DFT results

With vdW-DF3-opt2, we obtain for barium iridium silicide (BaIr4Si4) in I4/m, tetragonal (remark: doubtful: it includes the strain energy of another functional's geometry) an enthalpy of formation of -0.72 eV/atom. With DFT (PBEsol), we obtain for intermetallic PdAu2Zn6 in C2/m, monoclinic a bulk modulus B of 135 GPa. Calculations on PbGe4Se2Te3 in Cm with PET-OMAD-S (machine-learned potential) yield an average volume per atom of 25.8 Å3/atom. Calculations on BaLaSiGe in Cmc2_1, orthorhombic with HSE06 hybrid DFT yield a N(E) within ~0.4 eV of EF of 0.553 states/eV per atom and a ΔE_mix vs. Cmcm BaLaSi2 and Cmcm BaLaGe2 of 7.473 meV/atom.